Al4Sb3As [P-43m, no. 215], substitutional Pd impurity at the Al site, chemically ordered alloy by r²SCAN+rVV10 => shortest Pd–As bond length, q = +1 2.46 angstrom, off-centre displacement of the Pd atom at charge +1 0.25 angstrom, shortest Pd–As bond length, q = 0 2.46 angstrom, off-centre displacement of the Pd atom at charge 0 0.27 angstrom, shortest Pd–As bond length, q = -2 2.46 angstrom, off-centre displacement of the Pd atom at charge -2 0.14 angstrom